At the PET-OMAD-S (machine-learned potential) level, the (110) surface plane of cubic Ga₂MgCa (space group Fm-3m) (12.2 Å thick layer) shows a surface energy of 0.6 J/m². According to r2SCAN, the (110) surface plane of cubic ZnPtHfMg (space group F-43m) (9.1 Å thick layer) has an electron work function of 4.2 eV. According to r2SCAN, tetragonal CrMn₂GeN (space group I4/mcm) (remark: doubtful) has a formation energy of -0.2 eV atom⁻¹. At the PBEsol level, a gallium substitutional on germanium (site 4 of 4) in monoclinic SnGe₂Te₃ (space group Cm) (substitution level 1/12) shows a calculated HOMO-LUMO energy gap ΔEHL of 0.000 eV.